{"formula": "Ge3Si6C", "sg": "Cm", "xc": "BEEF-vdW", "energy of formation [eV/atom]": 0.20}